1. BeTe (F-43m), in shear on (111) along [11-2], other stresses relaxed: DFT-r2SCAN ΔV/V_0 at shear strain γ = 1.4% 0.0 %, ΔV/V_0 at shear strain γ = 3.5% 0.0 %, ΔV/V_0 at shear strain γ = 7% 0.0 %, ΔV/V_0 at shear strain γ = 10.5% 0.0 %, ΔV/V_0 at shear strain γ = 14% -0.1 %, ΔV/V_0 at shear strain γ = 17.5% -0.2 %
2. amorphous SiO2 surface with 4.1 fluorine atoms per square nanometer, etch step (*O)2SiF2 + H2O(g) → (*O)SiF2(OH) + *OH (H2O breaking the Si-O back bond; once the site has reacted with 1 HF), 1.45 nm² slab cell, reaction at the Si with starting bonds of 1.56 and 1.57 Å to F and 1.60 and 1.60 Å to O, of which the 1.60 Å one is cleaved: transition-state theory on HSE06-D3(BJ)//r²SCAN+rVV10 with a ωB97M-V cluster correction (remark: r2SCAN+rVV10 missed its lab check on barriers; one patch of a glass that a learned potential made; one site of one small amorphous model; the surface is metastable, as it has a lower form) common logarithm of the rate in s⁻¹ per empty site for crossing the barrier from the gas at 1 Torr and 25 °C -11.1, common logarithm of the rate in s⁻¹ per empty site for crossing the barrier from the gas at 1 Torr and 250 °C -5.5, common logarithm of the rate in s⁻¹ per empty site for crossing the barrier from the gas at 1 Torr and 600 °C -2.4, log10(k/s⁻¹) for barrier crossing from the adsorbed state at 25 °C -6.8, log10(k/s⁻¹) for barrier crossing from the adsorbed state at 250 °C 1.3, log10(k/s⁻¹) for barrier crossing from the adsorbed state at 600 °C 5.6
3. Hf(NH)F2* → Hf(HF)NF* on Hf/N-terminated HfN(100): RPBE//rev-vdW-DF2 (remark: this method puts whole depositions too far uphill) energy of reaction with all species adsorbed separately 2.67 eV
4. protonolysis reaction MoH3Cl2(g) + H2(g) → MoH4Cl(g) + HCl(g): collision-limit rate theory on PW6B95-D3(BJ)//ωB97X-D3(BJ) (remark: the same calculation in ωB97M-V missed its lab check on rates; no saddle was found, and the real rate may be far lower) log10 of an upper limit on the rate constant (cm³ molecule⁻¹ s⁻¹) at 100 °C in the high-pressure limit -28.8, log10 of an upper limit on the rate constant (cm³ molecule⁻¹ s⁻¹) at 200 °C in the high-pressure limit -24.4, log10 of an upper limit on the rate constant (cm³ molecule⁻¹ s⁻¹) at 300 °C in the high-pressure limit -21.5, log10 of an upper limit on the rate constant (cm³ molecule⁻¹ s⁻¹) at 400 °C in the high-pressure limit -19.5